{"compound": "bare TiN(100)", "system": "reaction Hf(MeCp)2Me2 → C14H19Hf* + H* (by C-H scission, with the H going to the surface's N; Hf(MeCp)2Me2 = dimethylbis(methylcyclopentadienyl)hafnium), 1.78 nm² cell", "method": "r2SCAN+rVV10", "H-N distance at the transition state (a bond that the reaction forms) [Å]": 1.27, "C-H distance at the transition state (a bond that the reaction breaks) [Å]": 1.44, "lower bound on the transition state's imaginary frequency [cm-1]": 1155}